When SiH3 adsorbate on the clean (110) surface of molybdenum (molecular adsorbate, areal density 0.89 nm⁻²) is calculated with RPBE (remark: at best metastable, as a reacted form is lower in r2SCAN+rVV10), the shortest Si_ads–Mo_surf bond distance is 2.54 angstrom.
When SiH3I adsorbed on Si-terminated Mo3Si(110) is calculated with rev-vdW-DF2 (remark: some starts fell apart, so it may be short-lived), the smallest bond length between Si of the adsorbate and Mo of the surface is 2.58 angstrom, the nearest-neighbor distance from adsorbate Si to surface Si is 2.67 angstrom, the smallest bond length between H of the adsorbate and Mo of the surface is 1.82 angstrom, the smallest bond length between I of the adsorbate and Si of the surface is 3.07 angstrom, the longest intra-adsorbate Si-H bond length is 1.71 angstrom and the intramolecular Si–I bond length of the adsorbed species is 2.62 angstrom.